Ir1 P1 Rh1(113) (space group P4/nmm)
functional: r2SCAN
E_surf: 2.07 J/m^2

NbSi (space group I41/amd)
functional: r2SCAN
total magnetic moment per atom: 0.00 μB per atom